Simulation summary

According to PET-OMat-S (machine-learned potential), Ag₂AuInSn in #42 (remark: doubtful: the cell and its end members may not have kept one structure) has an energy of mixing from AuAg2In2 and AuAg2Sn2 in the I4mm structure of 11.81 meV/atom.